formula & symmetry & system & theory & calculated minimum direct band gap [eV] & expt. \\
\hline
α-GeTe & R3m & - & rSCAN & 0.859 & - \\
cubic B4P3N & P-43m & - & HSE06@PBE & 1.401 & - \\
cubic rubidium hexachlorozirconate & Fm-3m & using the Cs2ZrCl6 cell parameters & HSE06@PBE & 5.397 & - \\
KBiHf2O6 & Pmm2 & - & HSE06 hybrid DFT & 4.543 & - \\
half-Heusler TaFeSb & - & - & DFT (PBE) & 1.484 & - \\
monoclinic MgZnS2 & Cm & (001) biaxial strain, ε = +2.4% & MS2 & 3.046 & - \\
wurtzite magnesium oxide & - & (0001) biaxial strain, ε = +1.5% & HSE03 & 4.567 & unstrained MgO (rock salt, Fm-3m): band gap = 7.7 eV \\
trigonal lanthanum lutetium oxide & P3m1 & under biaxial strain of +1.5% in the (0001) plane, other dimensions fixed & DFT (PBEsol) & 4.380 & unstrained LaLuO3 (perovskite, Pnma): optical gap = 5.6 eV \\